formula  method  remark  defect formation energy [eV]
defect complex of a threefold-coordinated vacancy with adjacent lanthanum and yttrium impurities in HfO2 at Δμ(O) = −4 eV  VASP (PBEsol, Makov-Payne)  Fermi level 2 eV below the conduction edge  2.64